Calculated properties

COOH adsorbed on CoAl(110) exposing both Al and Co atoms | rev-vdW-DF2 | net atoms-in-molecules (AIM) charge of the adsorbate: -0.81 e | work function change upon adsorption at one adsorbate per 0.91 nm²: -0.06 eV | highest harmonic vibrational frequency of the adsorbate: 3577 1/cm
base-centered orthorhombic (BCO) titanium nickelide, r2SCAN structure, axes a < c < b | LAK | ρλ along the a axis at constant λ: 16.6 ×10⁻¹⁶ Ω m² | (ρ₀λ)_b, constant mean free path: 30.6 ×10⁻¹⁶ Ω m² | ρ₀λ product along c (constant mean free path approximation): 19.1 ×10⁻¹⁶ Ω m² | constant-mean-free-path ρλ (harmonic mean over the three principal axes): 20.7 ×10⁻¹⁶ Ω m²
H2O2-induced oxidation in water of the Ge–Si linkage in a Ge(SiH3)(OH)2–SiH3 cluster representing SiGe, no further explicit waters, etchant at 1 mol/L, one-step oxidation | ωB97M-V/SMD//B3LYP-D4 (remark: this method missed its lab check; the change with temperature is unreliable; B3LYP-D4 and ωB97M-V disagree, so the saddle may be misplaced; a lower path may exist; probably too high, as this functional overestimates saddles with a long O-O bond; ωB97M-V's barriers for Ge and SiGe are far above those from measured etch rates) | activation free energy at 80 °C (largest rise from the reactants or any earlier minimum): 166.7 kJ mol⁻¹ | base-10 logarithm of the per-bond Eyring rate in s⁻¹ at 80 °C and an etchant concentration of 1 mol L⁻¹: -11.8
gas-phase adduct of RhCl(CO)2 with H2O2 preceding protonolysis to Rh(OOH)(CO)2 and HCl, singlet | PW6B95-D3(BJ)//ωB97X-D3(BJ) (remark: not checked against measurements) | enthalpy minus the summed enthalpies of the isolated reactants, all at 298 K: -100.0 kJ mol⁻¹
the reaction CH2C(CH)CH2* → CH2C(C)CH2* + H* on Al-terminated RuAl(100) | rev-vdW-DF2 (remark: the barrier may be too low, as DFT didn't follow the whole path) | d(C–H) at the transition state for the bond being cleaved: 2.03 Å | transition-state imaginary-mode wavenumber with immobile slab atoms, sign dropped: 504 1/cm | transition-state net Bader charge of the adsorbate: -2.67 e | ZPE correction to the forward barrier: -0.13 eV
a free-standing (101) film of 8 cation layers cut from tetragonal (P42/nmc) Hf0.5Zr0.5O2, indexed on a 3.6 × 3.6 × 5.2 Å cell, Hf and Zr in alternate planes, with 4 × (O replaced by 2 F) on each face per 45 Å² cell | r2SCAN+rVV10 (remark: not checked against measurements; the film left that phase as it relaxed, and what it became depends on the search) | ECoN in cation layer 7 (numbered from the side with the higher vacuum level): 6.6 | ECoN in cation layer 8 (numbered from the side with the higher vacuum level): 6.3
Ge(110) with H termination away from the reaction site, reaction SiH3* → SiH* + H2(g) (elimination from an adsorbed fragment; the group's H leaves with one of its own H atoms) at two bonded surface atoms (Ge-SiH3 and Ge-H), 1.36 nm² cell | r2SCAN+rVV10 (remark: not checked against measurements) | ΔE_rxn (separated products): 1.96 eV | reaction energy to the adsorbed products, before desorption: 1.90 eV | desorption energy of the gaseous product: 0.06 eV
elemental silicon (Si), interstitial yttrium (Y_i), charge +1, spin 1, about C3v symmetry, nucleus: Y with 10 Si at 2.56 to 2.87 Å, part of the defect and with the most spin | HSE06 (remark: hardly checked against measurements for such a metal; the ground state is unsure; the orbital term is left out, and may be large; the isotropic part lacks core polarization) | isotropic HFCC of ⁸⁹Y: 0.41 MHz | anisotropic ⁸⁹Y hyperfine parameter b (A∥ = a + 2b): 0.65 MHz
alpha-quartz silicon(IV) oxide, nitrogen–tin defect pair (N_O–Sn_Si), charge 0, spin 1/2, about C1 symmetry, nucleus: O with 2 Si at 1.62 Å, 2.79 Å from the atom with the most spin | DD-PBE0 on HSE06 geometries | ¹⁷O A_iso: 0.98 MHz | anisotropic ¹⁷O hyperfine coupling constant b (A∥ = a + 2b): -1.26 MHz | electric quadrupole interaction constant eQV_zz/h of O-17: -5.25 MHz | ∫(ρ↑ − ρ↓) dV over the atom's Voronoi cell: 0.005 electrons
the gas-phase reaction Al(tBu)3 → Al(tBu)2 + tBu | PBE0-D3(BJ) | Al-C bond distance to the departing ligand in the reactant complex: 2.003 Å | overall Wiberg-Mayer bond order between the leaving ligand and the rest of the complex: 0.77 | relaxed force constant (1/compliance constant) of the scissile bond: 188 N/m | Q_Bader(L), L = leaving ligand, reactant geometry: -0.75 e | non-ZPE-corrected dissociation energy to fragments in their unrelaxed geometries: 317 kJ mol⁻¹
[Fe(H3SiO4)2(H2O)4]⁺ in aqueous solution, octahedral, sextet, ligand bound by 2 O, protonated at O ×6; ligand, in any protonation state: silicate | ωB97M-V/SMD//B3LYP-D4 with no outer waters | lowest Wiberg bond order from Fe to the ligand's O: 0.49 | highest Wiberg bond order from Fe to the ligand's O: 0.50 | smallest WBI between Fe and a coordinated water molecule: 0.17 | largest Fe–water Wiberg bond order: 0.20
4H-SiC (P63mc), Ba on Si's site, 4H polytype, quasi-cubic (k) Si site, charge -2, no free-carrier scattering, 1e20 defects/cm³ | PBEsol (partly with r2SCAN force constants) + T-matrix and Boltzmann transport (remark: the same calculation in r2SCAN missed its lab check on dopants that give free carriers; the defect's scattering is probably a little low; from a small supercell, whose images affect the defect strongly) | κL (⊥ c, 300 K): 121 W/mK | lattice contribution to the thermal conductivity in the c direction at 300 K: 111 W/mK